Calculated properties

formula & symmetry & functional & minimum nearest-neighbour distance [angstrom] \\
\hline
CdHg2Te3 & Cc & r²SCAN & 2.837 \\